r2SCAN meta-GGA predicts that tetragonal LiAlH4 [I41/a, tetragonal] has a dominant Raman peak position (1500–3000 cm⁻¹ window) of 1777 cm-1, a differential Raman cross-section per unit volume of the most intense peak between 1500 and 3000 cm⁻¹ of 1540.1 10⁻⁹ per cm and steradian, a total Raman dS/dΩ (non-LO modes, 1500–3000 cm⁻¹) of 1881.0 10⁻⁹ per cm and steradian and an integrated intensity of the strongest Raman peak between 1500 and 3000 cm⁻¹ relative to the whole spectrum of 62 %.